Calculated properties

* amorphous oxide of In and Zn in the atomic ratio 1:3, O atom (bonded to 4 Zn at 1.94 to 2.05 Å), quenched, defect-free, sample ID 5: HSE06 on r2SCAN geometries (remark: such values missed their lab check; a learned potential made the glass; the sign means little, as η is near 1) quadrupole coupling C_Q of ¹⁷O -2.39 MHz
* 4H-carborundum, complex formed by vanadium at the Si position and P at the Si position, 4H polytype, charge +1, spin 1/2, on the quasi-cubic site of Si and the quasi-cubic site of Si, about C1 symmetry, nucleus: V with 4 C at 1.95 to 2.00 Å, part of the defect and with the most spin: HSE06 hybrid DFT (remark: not checked against measurements) quadrupole coupling eQVzz/h of ⁵¹V -5.94 MHz, field-gradient asymmetry η 0.79
* monoclinic ZrO2 (space group P21/c), Nb on Zr's site next to interstitial H, charge +1, C1 symmetry, local vibrational mode: the highest of 2, mainly a stretch of O-H: r2SCAN meta-GGA share of the mode's kinetic energy (on the defect's H) 0.94, share of the mode's kinetic energy (on an O 0.98 Å from the defect's H) 0.06
* reaction CH3CH2CH2CH2* → CH3CH2CH2CH* + H* on Si-terminated ZrSi2(021) (axes c < a < b): RPBE//rev-vdW-DF2 (remark: not checked against measurements) reaction energy (each species adsorbed separately) 0.35 eV
* amorphous-phase In2O3, reaction In-O + NH3 → In-NH2 + H-O of one molecule with one In-O bond, at one 2.15 Å In–O bond chosen for a low-energy product, with the attacked In bonded to 6 O and the leaving O bonded to 4 In at 95°, 103° and 124° to the bond: r2SCAN on r2SCAN+rVV10 geometries (remark: barely checked against measurements; a learned potential made the glass; other bonds change too; probably about 0.2 eV too low, to judge by coupled cluster on molecules; the search is unsure in glasses with a metal; leaves out any barrier to the bond's final parting) transition-state energy (relative to the free gas and the empty glass) 2.02 eV, activation barrier (from the molecule's lowest state beside the bond) 0.86 eV
* β-Si3N4(0001) slab capped with 6.0 NH2/nm² and 6.0 NH/nm², etch step (*N)2SnF2 + HF(g) + H2O(g) → (*N)SnF3···*NH + H2O(g) (HF adding across the Sn-N back bond, with H2O as the proton's relay; once the site has reacted with 1 HF; Sn in place of the reacting Si atom; the site also has a dative bond to *NH2), periodic slab with a lateral area of 1.50 nm²: r2SCAN+rVV10 (remark: a proton is already shared or passed in the adsorbed state) zero-point correction to the activation barrier (from the adsorbed state) -0.06 eV, zero-point correction to the co-adsorption energy of both molecules before reaction 0.15 eV
* α-cristobalite SiO2(101) surface with 4.9 single silanol groups per nm², band of the symmetric Al-C stretch of CH3 bonded to Al (one mode per cell) at the reacting site after the step O-SiMe3* + AlMe3 → O-AlMe2* + SiMe4 (earlier: SiMe3(NMe2) binds at O-H and loses NMe2 as HNMe2), lateral cell size 1.6 nm²: r2SCAN+rVV10 (remark: not checked against measurements; the product may have lower forms; less sure, as it couples to atoms that were held) infrared intensity (per cell, field normal to the surface) 9.4 km/mol
* reaction Si2H6* → SiH3SiH2* + H* on Si-terminated IrSi(011) (axes b < a < c) precovered with 2.5 CH2CHCH2 per nm², simulation cell of 1.57 nm² in the surface plane: r2SCAN+rVV10//rev-vdW-DF2 (remark: the same calculation in rev-vdW-DF2 missed its lab check on clean surfaces' barriers; the saddle has no imaginary mode on a rigid slab; the saddle is mainly another motion than the bond's breaking) reverse activation barrier from the separately adsorbed products 2.55 eV, energy of the transition state relative to the gas-phase reactant -0.14 eV
* elementary step SiH2Cl2* → SiHCl2* + H* on the Si termination of Mo3Si(110) at 14.8 nm⁻² F precoverage, simulation cell of 1.35 nm² in the surface plane: r2SCAN+rVV10//rev-vdW-DF2 (remark: the same calculation in rev-vdW-DF2 missed its lab check on clean surfaces' barriers; the layer has a lower arrangement that the search missed; the surface itself rearranges; counts from the reactant's rearranged layer; may include a further rebuilding of the surface; it binds differently on the clean surface) energy of the transition state less that on the clean surface, both relative to the gas 2.47 eV
* decomposition of surface-bound SiH(CH3)3 to surface-bound Si(CH3)3 and H on Ir(111) with 7.8 coadsorbed Cl atoms per nm², simulation cell of 1.03 nm² in the surface plane: harmonic transition-state theory on RPBE//rev-vdW-DF2 (remark: the search may have missed a lower arrangement of the layer; any barrier to entering the layer is left out; may be too fast, as any rise to the separated fragments isn't counted) log10 of the reaction probability per collision from the gas (300 °C, if the layer doesn't block it) -21.3
* cubic RuSi (ruthenium monosilicide) (space group Pm-3m, no. 221), interstitial Rh (Rh_i) diffusion: RPBE on r2SCAN geometries (remark: not checked against measurements) migration barrier (in all three dimensions) 0.51 eV, solution energy at the highest saddle (against bulk Rh) 6.85 eV
* monoclinic HfO2(-111), initially bare, with O replaced by 2 Cl at 3.1 per nm², recoil ejection of Hf from the surface, kick along the outward normal to the Hf atom, which has 4 Hf-O and 2 Hf-Cl bonds to the surface and lies 2.33 Å below the highest atom, 1.31 nm² cell at 0 K, one trajectory after a recoil of 21.91 eV, the departing fragment being the kicked atoms with any ligands that hung on them, less any that have broken away: r2SCAN molecular dynamics (remark: may be off, as the trajectory didn't conserve energy well) magnetic moment within the departing fragment's atomic spheres (at 123.71 fs) 0.00 μB, magnetic moment within the departing fragment's atomic spheres (at 193.58 fs) 0.00 μB, magnetic moment within the departing fragment's atomic spheres (at 243.68 fs) 0.00 μB, magnetic moment within the departing fragment's atomic spheres (at 284.27 fs) 0.00 μB, magnetic moment within the departing fragment's atomic spheres (at 380.06 fs) 0.00 μB